DFT results

second transition state in the aqueous cleavage of the Ge-Ge bond of Ge(GeH3)(OH)F-GeH3 (a cluster model of germanium) by F⁻, 3 further explicit waters, etchant at 1 mol/L, associative path; at this point: Ge-O forms and Ge-Ge breaks by B3LYP-D4/C-PCM -> Ge-Ge distance (bond to the leaving group) 4.381 Å, magnitude of the imaginary frequency 93 cm-1, Ge-O distance (forming bond) 3.014 Å, angle between the forming bond and the bond to the leaving group 56 degrees
second intermediate in the aqueous cleavage of the Ge-Ge bond of Ge(GeH3)(OH)2-GeH3 (a cluster model of germanium) by OH⁻, 1 further explicit water, etchant at 1 mol/L, associative path; at this point: with the bond broken and a new group on the center by B3LYP-D4/C-PCM -> Ge-Ge distance (bond to the leaving group) 4.147 Å
the first transition state in the aqueous cleavage of the Ge-Ge bond of Ge(OH)3-GeH3 (a cluster model of germanium) by water (helped by NH3), 3 further explicit waters, etchant at 1 mol/L, associative path; at this point: Ge-O forms and H transfer by B3LYP-D4/C-PCM -> Ge-Ge distance (bond to the leaving group) 2.439 Å, magnitude of the imaginary frequency 791 cm-1, Ge-O distance (forming bond) 2.166 Å, angle between the forming bond and the bond to the leaving group 88 degrees